Calculated properties

RPBE//rev-vdW-DF2 predicts that PF3 adsorbed on Ru(0001) with an O precoverage of 7.5 nm⁻² (periodic surface cell of 1.59 square nanometres) (remark: the same calculation in rev-vdW-DF2 missed its lab check on clean surfaces) has an adsorption energy E_ads (negative = bound) of -0.85 eV.
RPBE//rev-vdW-DF2 gives Ir(acac)3 adsorbed on Ir(111) precovered with 1.2 acac per nm² (1.61 nm² cell, acac: acetylacetonate) (remark: the same calculation in rev-vdW-DF2 missed its lab check on clean surfaces) an adsorption energy E_ads (negative = bound) of 2.89 eV and an adsorption energy difference from the bare surface (positive if weaker) of 1.36 eV.
rev-vdW-DF2//r2SCAN+rVV10 gives H2O on 1 ML Cl-capped Si(111) (one Cl atop each top Si) (0.87 intact molecules per nm²) (remark: not checked against measurements) an adsorption energy (negative if bound) of -0.12 eV.
r2SCAN+rVV10 gives HNMe2 adsorbed on fluorinated monoclinic HfO2(-111), with 18.3 F per nm² (coverage 0.76 per nm², intact) (remark: not checked against measurements; the surface is metastable, as it has a lower form; a bond of the surface opens) an adsorption energy (negative if bound) of -1.43 eV.